Simulation summary

crystal	case	method	result
the transition state of the gas-phase ligand exchange MoF5 + SiH2Cl2 → MoHF4 + SiHCl2F	doublet path	ωB97X-V	Mo-F distance (breaking bond) 2.07 Å; Mo-F Mayer bond order (breaking bond) 0.38; Si-H distance (breaking bond) 1.70 Å; Si-H Mayer bond order (breaking bond) 0.43; Mo-H distance (forming bond) 1.84 Å; Mo-H Mayer bond order (forming bond) 0.53
product complex formed when MoF5 exchanges ligands with Al(N(CH3)2)3 in the gas phase, giving Mo(N(CH3)2)F4 and Al(N(CH3)2)2F	multiplicity: doublet	ωB97X-D3(BJ)	Mo-F distance (bond that the reaction breaks) 4.00 Å; Mo-F Mayer bond order (bond that the reaction breaks) 0.00; Al-N distance (bond that the reaction breaks) 3.63 Å; Al-N Mayer bond order (bond that the reaction breaks) 0.00; Mo-N distance (bond that the reaction forms) 1.91 Å; Mo-N Mayer bond order (bond that the reaction forms) 1.25